First-principles data

compound  symmetry  case  theory  remark  surface energy [J/m2]
Fe3Al2B2  Cmmm, no. 65  (1 1 0) face, 5.7 Å slab  HISS  doubtful: it includes the strain energy of another functional's geometry  2.24
Ag4In5  C2/m, no. 12  (1 0 0) face, 10.0 Å slab  HSE06  doubtful: it includes the strain energy of another functional's geometry  0.44
NiAuAgIn2  P3m1, no. 156  (11-20) face, 8.8 Å slab  optB86b-vdW  doubtful: it includes the strain energy of another functional's geometry  1.02
YPtZnAl2  I4mm, no. 107  (1 0 0) face, 12.2 Å slab  PET-MAD-S 1.6 (machine-learned potential)  -  1.53